crystal & case & method & E_strain [meV per atom] & mean in-plane stress σ∥ (positive = tensile) [GPa] \\
\hline
α-magnesium antimonide & +1.5% biaxial strain in the (0001) plane & r2SCAN & 3.896 & 1.560 \\